DFT results

stannite Cu2GeS4Zn in I-42m, -0.5% equibiaxial strain in (001) / PBEsol / E_strained − E_unstrained: 0.285 meV atom⁻¹ / average in-plane normal stress (+ tensile, − compressive): -0.504 GPa
Pt2Si in I4/mmm, uniaxial [001] strain of -1% / MACE-MPA-0 (machine-learned potential) (remark: doubtful) / E_strained − E_unstrained: 0.634 meV atom⁻¹ / uniaxial stress σ (positive in tension): -1.362 GPa
Cl6GeNa2Sn in R3, uniaxial [1-100] strain of -1.5% / r2SCAN / E_strained − E_unstrained: 0.184 meV atom⁻¹ / uniaxial stress σ (positive in tension): -0.129 GPa
Hf2PtSe3Te3 in Cm, uniaxial [010] strain of -1% / rVV10 / E_strained − E_unstrained: 0.745 meV atom⁻¹ / uniaxial stress σ (positive in tension): -0.879 GPa